{"compound": "YFe2GeP", "space_group": "I4mm", "system": "(100) surface, 5.8 Å film", "method": "GGA-PBEsol", "remark": "doubtful", "density of states within about 0.2 eV of the Fermi level [states/eV per atom]": 1.118, "spin polarisation near the Fermi level [%]": -31.25, "largest spin moment on one atom [μB]": 1.470}
{"compound": "Ga2In3P5", "space_group": "Imm2", "system": "(010)-oriented surface, t_film = 10.1 Å", "method": "r²SCAN", "electron affinity [eV]": 3.81}